{"formula": "sellaite (magnesium fluoride)", "case": "Pnnm starting model", "xc": "WC", "remark": "doubtful: it includes the strain energy of another functional's geometry", "energy relative to the rutile phase [meV/atom]": -0.010}
{"formula": "MgH2", "sg": "Pnma", "xc": "RPA@r²SCAN", "energy relative to the rutile phase [meV/atom]": 108.0}